Al(111) with Cu in a quarter of its top layer by r²SCAN+rVV10 (remark: the added element's arrangement is assumed) → d-band centre of top-layer Cu with respect to EF -3.31 eV